Computed values

Q: What does HSE give for the (110) surface of CsSnS3 (P-1) (14.4 Å film)?
A: The mean nearest-neighbor separation is 2.566 Å, the film thickness measured between the outermost atomic centers is 13.65 Å and the smallest interatomic separation is 2.087 Å.

Q: What does GGA-PBEsol give for substitutional P on the As site (4-fold site) in As2NiSr (C2/c, No. 15) (1 in 16)?
A: The DOS within ~0.4 eV of EF is 0.396 states/eV per atom.